Within PET-MAD, in a cluster expansion on structures that the potential relaxed and DFT didn't, rhombohedral Cu$_2$YCa$_2$Si$_2$S (R$\bar{3}$m) (pair: Ca Y) (remark: not scaled to DFT) is found to have a DFT-scaled ordering energy (ML potential cluster expansion) of 40 meV/atom.